DFT results

When intermetallic NbRhGa (space group P-62m) is calculated with r2SCAN, the Rh–Ga nearest-neighbor distance is 2.62 Å and the Nb–Rh nearest-neighbor distance is 2.71 Å.